- monoclinic Tl3ScPu2S6 (space group #12): r2SCAN+rVV10 abs(m_spin) on Pu (SOC) 4.51 μ_B
- trigonal AcCoIrO6 (space group #149): r2SCAN+U abs(m_spin) on Ir (SOC) 0.99 μ_B, abs(m_spin) on O (SOC) 0.17 μ_B